Calculated properties

Crystal	Space group	Method	Net magnetic moment [μB per atom]
Ta₂Ni₂InGa	#115	r2SCAN	0.00
Cs₄RbInPb₈	#166	r2SCAN+rVV10	0.00
SrAlGeO₃(BO₃)	#147	PBE0	0.00
stannite-type Cu₂ZnSiTe₄	-	r2SCAN+rVV10	0.00